Computed values

rutile SnO2, B dopant on a Sn site, charge state -1, B relaxed off-center, resembling an interstitial–vacancy pair by HSE06 -> minimum principal value of the onsite force-constant tensor Φ_ii of the boron atom 13.8 eV/Å², on-site force constant of B along the intermediate principal axis 40.8 eV/Å², on-site force constant of B along the stiffest direction 41.1 eV/Å²
gas-phase dissociative electron attachment e⁻ + ZrMeF3 → ZrMeF2⁻ + F by PBE0-D3(BJ)//ωB97X-D3(BJ) (remark: not checked against measurements) -> reaction threshold energy from thermochemistry at 0 K 6.02 eV
(2×2)-O_hcp/Ru(0001) at θ_O = 0.25, Pt atom (in C8H13Pt; bonded to 7 C, and to 2 Ru of the surface) of the adsorbed product of the step Pt(MeCp)Me3 → Pt(MeCp)Me2* + Me*, surface coverage 0.99 nm⁻² by PBEsol ΔSCF on r2SCAN+rVV10 geometries (remark: not checked against measurements; the product may have lower forms; less sure for a transition metal in a compound) -> core-level Pt 4f7/2 binding-energy shift (relative to Pt bonded to 8 C in gaseous Pt(MeCp)Me3, after adding the adsorbate-free surface's work function) -0.91 eV
N_O in low-density a-InGaZnO4 (5.53 g/cm³), n-type limit (E_F at the CBM), chemical potentials set by ½N2 and ½O2, original first shell of the O site: Ga at 1.85 Å, Zn at 1.87 and 1.97 Å by DD-PBE0 (remark: a learned potential made the glass; not checked against measurements, and a related check on crystals missed; a single hole may be bound too weakly; one site in one model) -> defect formation energy, q = 0 4.38 eV
Si substituting for Mo at the coincidence interface of tetragonal MoSi2(110) with TiN(001), 1 antisite/1.06 nm², 6:12 surface-cell match, twist angle 1.7°, strain in TiN of 2.7% and -3.8% by PBEsol (remark: the same calculation in r2SCAN missed its lab check; an idealized interface, with no sites tried inside the TiN) -> ΔW_sep per antisite (Rice–Wang), antisite on the MoSi2 fracture surface, negative if embrittling -1.10 eV
unsupported (001) nanosheet comprising 6 cationic layers of orthorhombic Pca21-Hf0.5Zr0.5O2, P ∥ c, alternating Hf/Zr planes, 1×2 cell, 1 OH⁻ (+ face) and 1 H⁺ (− face) adsorbed per 53 Å² by one-shot HSE06 on r2SCAN+rVV10 orbitals and geometries (remark: not checked against measurements; includes the effect of the field from its faces' net charge; rough, as the bare film leaves this phase) -> reaction energy relative to the bare film per pair of charges added to the surfaces, with uptake of H2O (negative if favorable) -0.148 eV
β-Si3N4, pair made of a N monovacancy and an Al dopant on a Si site, charge -1, spin 1/2, on the N site with 3 Si at a mean 1.73 Å, about Cs symmetry, nucleus: N with 3 Si at 1.72 to 1.75 Å, 4.55 Å from the atom with the most spin by r2SCAN on HSE06 geometries (remark: in a test radical the isotropic part was over 25% off the all-electron value) -> ¹⁴N isotropic hyperfine coupling constant 32.6 MHz, nitrogen-14 anisotropic hyperfine parameter (A∥ − a)/2 4.42 MHz
rutile TiO2 with 2 Al_Ti and 1 V_O per 16-f.u. cell, most energetically favorable configuration examined, (101) film with -2% biaxial misfit strain, symmetry P1, ideal rutile parent-cell axes by PBEsol (remark: not checked against measurements; the rutile cell can't hold a distortion that may lower it; for one orientation of the dopants; the cell is polar, so this may be a frozen ferroelectric's response; undoped rutile TiO2 comes out much too soft; includes local shifts around the defects) -> polarization P from ionic displacements and formal charges 7.5 μC cm⁻²
Zr5AlSb3 (space group P63/mcm), r2SCAN-relaxed structure by r2SCAN + spin-orbit coupling -> a-axis ρ₀λ figure of merit in the constant-mean-free-path approximation 38.6 ×10⁻¹⁶ Ω m², ρλ along the c axis at constant λ 30.7 ×10⁻¹⁶ Ω m², ρ×λ figure of merit (constant mean free path, from the isotropic average of the conductivity tensor) 35.6 ×10⁻¹⁶ Ω m²
quartz (SiO2) (space group P3221), pair made of a N dopant on an O site and a Mg dopant on a Si site, charge -1, spin 1, about C1 symmetry, nucleus: Si with 3 O at 1.60 Å and 1 N at 1.76 Å, 1.76 Å from the atom with the most spin by r2SCAN on HSE06 geometries (remark: the isotropic part lacks core polarization) -> isotropic hyperfine constant a(²⁹Si) 36.6 MHz, anisotropic part b of the silicon-29 hyperfine interaction (where A∥ = a + 2b) -0.68 MHz
ZnO (space group P63mc), IDB*-type inversion domain boundary on the (10-10) plane, n = 2×10²⁰ cm⁻³ by PBEsol on r2SCAN geometries (remark: not checked against measurements) -> planar fault energy 164 mJ/m²
(2×1) Si(001) with H termination everywhere else, band of the Ge-Si stretch of SiH3 bonded to Ge (mixed with the motion of the slab's own bonds; one mode per cell) at the reacting site after the step Si2H6(g) → SiH3* + SiH3* (at the two atoms of one dimer (bare Si and bare Ge)), computational cell 2.4 nm² in area by PBEsol (remark: the product may have lower forms) -> ν̃_harm 344 cm^-1
clean Mo(110), diethyl disulfide adsorbed, 1.12 nm² of surface per supercell by optB88-vdW//r2SCAN+rVV10 (remark: not checked against measurements) -> energy of molecular adsorption, with negative values meaning bound -2.16 eV
surface reaction Al(N(CH3)2)3(ads) + TaI5(ads) → Al(N(CH3)2)3I(ads) + TaI4(ads) on Al-terminated Al3Ta(110) by harmonic transition-state theory on r2SCAN+rVV10//rev-vdW-DF2 (remark: the same calculation in rev-vdW-DF2 missed its lab check on barriers) -> common logarithm of the rate constant of the forward reaction in s⁻¹ per site, at 200 °C and unit coverages -0.4, common logarithm of the rate constant of the forward reaction in s⁻¹ per site, at 300 °C and unit coverages 2.0, common logarithm of the rate constant of the forward reaction in s⁻¹ per site, at 400 °C and unit coverages 3.6, lg(k_rev/s⁻¹) at 300 °C, site-normalised, unit coverages -2.4
an adlayer of CH3C on Ni/Si-terminated NiSi(111), 1.16 nm² cell by optB88-vdW//rev-vdW-DF2 (remark: not checked against measurements; the surface itself rearranges) -> average formation energy per adsorbed species at 6.9 per square nanometre, relative to CH4 and H2 in the gas phase 1.81 eV, average formation energy per adsorbed species at 8.6 per square nanometre, relative to CH4 and H2 in the gas phase 2.00 eV, average formation energy per adsorbed species at 9.5 per square nanometre, relative to CH4 and H2 in the gas phase 2.12 eV, average formation energy per adsorbed species at 10.4 per square nanometre, relative to CH4 and H2 in the gas phase 2.27 eV
the reaction CH3N(C)CH2CNCH3* + O* → CH3N(C)CH2CNCH2* + OH* on Ni(111) by harmonic transition-state theory on RPBE//rev-vdW-DF2 -> common logarithm of the rate constant of the forward reaction in s⁻¹ per site, at 200 °C and unit coverages 0.6, common logarithm of the rate constant of the forward reaction in s⁻¹ per site, at 300 °C and unit coverages 2.7, common logarithm of the rate constant of the forward reaction in s⁻¹ per site, at 400 °C and unit coverages 4.2, lg(k_rev/s⁻¹) at 300 °C, site-normalised, unit coverages 9.4
a-Si:H (10% H, H12Si108 cell), one NH3 molecule by transition-state theory on r2SCAN+rVV10 (remark: not checked against measurements; a learned potential made the glass; may hold only below about 10^-5 Pa; for the intact gas, which may also react with the glass; uncertain by an order of magnitude or more; a real film may be far more permeable; in some cells the gas only turns or shifts at the saddle, or the barrier is only a lower bound for its path, or a lower path may be missing, or the top is approximate, as no saddle converged, or what the saddle joins is unconfirmed, or another electronic state may be lower) -> log10 permeability in mol/(m s Pa) at 25 °C (dilute-gas limit, median of 5 cells) -61.3
splitting of surface-bound Ti(CH3CH(CH3)O)(NH) into Ti(NH) and CH3CH(CH3)O adsorbates on the nitrogen/titanium-terminated (100) face of TiN by r2SCAN+rVV10//rev-vdW-DF2 (remark: this method puts whole depositions too far uphill) -> ΔE_rxn (species adsorbed separately) 1.70 eV
monoclinic ZrO2 (space group P21/c), interstitial Zr, charge +3, spin 1/2, about C1 symmetry, nucleus: Zr with 7 O at 2.01 to 2.36 Å and 1 Zr at 2.57 Å, 2.57 Å from the atom with the most spin by HSE06 (remark: hardly checked against measurements for such a metal; the orbital term is left out, and may be large; the isotropic part lacks core polarization) -> ⁹¹Zr anisotropic hyperfine coupling constant b (A∥ = a + 2b) -17.0 MHz
zinc-blende GeSi (space group F-43m), Se on Ge's site, ordered model, charge +1, 1 unpaired electron, no free-carrier scattering, 1e20 defects/cm³ by HSE06 (partly with r2SCAN force constants) + T-matrix and Boltzmann transport (remark: the same calculation in r2SCAN missed its lab check on dopants that give free carriers; leaves out scattering by the defect's spin or reorientation; from a small supercell, whose images affect the defect strongly; the real, disordered material conducts heat much less well) -> 200 K lattice thermal conductivity 56.5 W/(m·K), 400 K lattice thermal conductivity 35.1 W/(m·K), 600 K lattice thermal conductivity 27.1 W/(m·K)
reaction Si(O)H(OH)(g) → SiO(OH)(g) + H(g) by r2SCAN-D4//ωB97X-D3(BJ) (remark: not checked against measurements) -> dissociation energy at 0 K 3.55 eV
interstitial O in amorphous In-Zn oxide (In:Zn = 1:2), at a site where it rests at charge 0 as a peroxide ion, with O bonded to In at 2.23 Å, In at 2.32 Å, and O bonded to In at 2.19 Å, In at 2.29 Å, In at 2.41 Å by r2SCAN (remark: a learned potential made the glass; not checked against measurements, and a related check on crystals missed; a single hole may be bound too weakly; one site in one model) -> acceptor level (0/-) below E_c 0.45 eV, double acceptor level (-/2-) below E_c 0.71 eV, acceptor level (0/-) above E_v 0.66 eV, double acceptor level (-/2-) above E_v 0.40 eV
[Ga(C3H3NS)(H2O)5]³⁺ in aqueous solution, octahedral, singlet, ligand bound by 1 ring N; ligand, in any protonation state: thiazole by ωB97M-V/SMD//B3LYP-D4 with no outer waters -> Wiberg bond index (WBI) for Ga–N(ligand ring) 0.47, lowest Ga–O(H2O) WBI 0.39, Ga–H₂O Wiberg bond order (highest value) 0.40
SiH3SiHSiH3(ads) → SiH3SiH(ads) + SiH3(ads) on NbSi2(10-12) with Si termination by r2SCAN+rVV10//rev-vdW-DF2 (remark: the same calculation in rev-vdW-DF2 missed its lab check) -> activation barrier relative to the adsorbed reactant 0.27 eV
aqueous Si-Si cleavage reaction between HF and the Si(SiH3)F2-SiH3 cluster model of silicon, 1 further explicit water, etchant at 1 mol/L, direct path with no adduct by ωB97M-V/C-PCM//B3LYP-D4 (remark: this method missed its lab check) -> Gibbs free energy of activation ΔG‡ at 25 °C for the greatest climb from the reactants or any previously reached minimum 137.0 kJ mol⁻¹, log10 of the Eyring rate constant per bond (s⁻¹) at 25 °C and 1 M etchant -11.2
Ruddlesden-Popper Ba2HfO4, (001) film at 0% biaxial strain, space group I4/mmm by r2SCAN+rVV10 (remark: not checked against measurements) -> mean bond distance around Ba 2.857 Å, minimum first-shell bond length R_min of Ba 2.632 Å, Ba effective coordination number 8.7, maximum displacement of barium atoms from their ideal sites 0.07 Å, mean bond distance around Hf 2.084 Å, minimum first-shell bond length R_min of Hf 2.076 Å
the reaction SiH3Cl* → SiH3* + Cl* on Si-terminated NiSi2(111) precovered with 3.3 (EtCp) per nm², 1.54 nm² cell by harmonic transition-state theory on rev-vdW-DF2 (remark: this method missed its lab check on clean surfaces' barriers; the layer rearranges into a lower form than its reference; the layer has a lower arrangement that the search missed; the barrier may be too high, as the path starts above the reactants' lowest state; the surface itself rearranges; the search may have missed a lower arrangement of the layer) -> lg(k_rev/s⁻¹) at 300 °C, site-normalised, unit coverages -0.1
gaseous Re(NH2)⁻, sextet, anion of: amidorhenium by PBE0-D3(BJ)//ωB97X-D3(BJ) (remark: a structure keeps a stray imaginary mode) -> ΔE_el(sextet → quartet) 0.50 eV
V2B3 (space group Cmcm) by RPBE (remark: not checked against measurements) -> λ_e-ph 0.284, λ_tr along the a axis 0.294, b-axis transport EPC constant 0.296, transport electron-phonon coupling strength λ_tr for current along c 0.300, ω_ln (log-averaged phonon frequency) 40.6 meV
Mo_1 on Zn(0001) by r2SCAN+rVV10 (remark: this method missed its lab check on barriers; functionals disagree on its spin) -> minimum activation energy for surface diffusion by hopping 0.502 eV
P21/c-phase ZrO2 with 6.25% of cation sites La, 6.25% of cation sites Y and 3.12% of O sites vacant to compensate charge, zero pressure, one Zr28La2Y2O62 SQS by LDA (remark: not checked against measurements) -> mean high-frequency relative permittivity 5.16
amorphous Ta2O5 with 4.7 OH/nm², reaction [C4H9O3P]H* + MoO2Cl2 → [C4H9O3P]MoO2Cl* + HCl at a full inhibitor layer of butylphosphonic acid (bound by BuPO3H2 + OH* → PC4H10O3* + H2O; 4.7 per nm²), lateral cell area 1.27 nm², under 10 Pa of gas by transition-state theory on ωB97M-V//r2SCAN+rVV10 (remark: not checked against measurements; one patch of a glass that a learned potential made; the slab has a lower form; with estimated vibrations) -> Arrhenius parameter E_a for the rate constant from the adsorbed state at 400 °C 0.75 eV, lg(k/s⁻¹) for the reaction starting from the adsorbed state, 400 °C 6.9, decadic logarithm of the reverse reaction rate constant, k in s⁻¹, at 400 °C 12.4, decadic logarithm of the reaction probability per incident molecule at 400 °C -6.5